[HSE06 at r2SCAN's lattice] β-Si3N4 [P63/m], C on Si's site next to interstitial H, charge +1, C1 symmetry, local vibrational mode: the 2nd highest of 5, mainly a stretch of N-C: harm. freq. = 1325 cm⁻¹